Calculated properties

With PET-OMAD-S (machine-learned potential), we obtain for HfZr3V4C6N2 (Pm) an E_form of -1.0 eV/atom.
Calculations on aluminum substituting for nickel in MoRu2Ni (P4/mmm, #123) (site fraction 1/8) with HISS yield a DOS within ~0.4 eV of EF of 0.439 states/eV per atom.
With HSEsol, we obtain for the (010) surface of Zr4BTe4 (C2/m) (5.6 Å film) a DOS within ~0.2 eV of EF of 0.273 states/eV per atom.
Calculations on 1T'-MoTe2 with LDA yield a DOS within ~0.4 eV of EF of 0.378 states/eV per atom.
Calculations on the (100) surface plane of Al5PAsSb3 (Imm2, #44) (8.4-Å-thick slab) with sX-LDA yield an ionization potential (IP) of 5.3 eV.
Calculations on the (10-10) surface plane of MnCuGa (P-62m, #189) (20.1-Å-thick slab) with PBEsol yield a work function Φ of 4.7 eV.
Calculations on ordered Sn0.25Ge0.3125Si0.4375 (P3m1, #156) with r2SCAN yield a cell parameter a of 4.086 Å and a lattice parameter c of 26.98 Å.
With LDA, we obtain for the (010) surface of Ca2N2S (C2/c) (3.9 Å film) an ionization potential (IP) of 3.1 eV.